Calculated properties

HISS gives V_O near the interface of orthorhombic Hf₀.₅Zr₀.₅O₂ with its (100) face on amorphous SiO₂ (3.0 Å into the orthorhombic Hf0.5Zr0.5O2 from interface 1, total charge +2, reaction: H in the O vacancy + H on a nearby anion → the vacancy + H2) (remark: one path at one site in one model; not checked against measurements) a backward barrier of 0.44 eV.

HSE06 ΔSCF on r2SCAN geometries gives the complex formed by a silicon-on-carbon antisite defect and a fluorine interstitial defect in 4H-silicon carbide (4H polytype, charge +3, on the C site with 4 Si at 1.89 Å, atom: C with 5 Si at 1.89 to 2.06 Å, 4.4 Å from the defect) (remark: such values missed their lab check) a C 1s XPS chemical shift vs. the equivalent site in the defect-free crystal of 2.13 eV and a C 1s BE shift referenced to the mean over C sites in the pristine host of 2.16 eV.

r2SCAN on HSE06 geometries predicts that Pt on Al's site in α-Al2O3 [R-3c] (charge -1, spin 1, about C3 symmetry, nucleus: Pt with 6 O at 2.09 to 2.22 Å, part of the defect and with the most spin) has a spin density integrated over the atom's Voronoi cell of 1.330 electrons.

rev-vdW-DF2 gives the band of the symmetric N-C stretch of CH3 bonded to N (one mode per cell) at the reacting site after the step SiMe3(NMe2) → SiMe3* + NMe2* on bare Cu(110) (1.1 nm² cell) (remark: the product may have lower forms) an average length of the stretching bonds of 1.467 Å.

G0W0@ωB97X-D3(BJ)//ωB97X-D3(BJ) predicts that gaseous Mo(MeCp)(CO)(NO) (name: carbonyl(methylcyclopentadienyl)(nitrosyl)molybdenum) (remark: not checked against measurements) has a binding energy of occupied level 1, counted from the highest, with levels of like energy grouped of 7.1 eV, a binding energy of occupied level 2, counted from the highest, with levels of like energy grouped of 8.0 eV, a binding energy of occupied level 3, counted from the highest, with levels of like energy grouped of 9.5 eV, a binding energy of occupied level 4, counted from the highest, with levels of like energy grouped of 9.8 eV, a binding energy of occupied level 5, counted from the highest, with levels of like energy grouped of 13.0 eV and a binding energy of occupied level 6, counted from the highest, with levels of like energy grouped of 13.2 eV.

rev-vdW-DF2 predicts that HCHO adsorbed on the MeCp-precovered Rh(111) surface (1.9 MeCp/nm²) (lateral cell area: 1.57 nm²) has a net atoms-in-molecules (AIM) charge of the adsorbate of -0.51 e, a work-function difference between the surface with and without the adsorbate of 0.01 eV and a maximum harmonic vibrational wavenumber of the adsorbate of 2929 1/cm.

r2SCAN+rVV10 on rev-vdW-DF2 geometries gives an ordered monolayer of the alkyne C10H18 (R-C≡CH → RCC* + ½ H2, R = octyl) on bare Al(111) (3.63 molecules per nm², 1 per cell) (remark: this kind of calculation missed its lab check; such changes were mostly too negative; a thicker slab binds a little more weakly) a coating-induced work function change of -1.34 eV.

DD-r2SCAN predicts that a vanadium substitutional on yttrium in cubic yttrium oxide [Ia-3, cubic] (yttrium site having 6 oxygen neighbours, mean distance 2.28 Å, excess of spin-up over spin-down worth 2 μB at charge 0 and 3 μB at charge -1) (remark: such values missed their lab check) has an emission linewidth at 0 K for electron capture by the 0 charge state of 0.65 eV.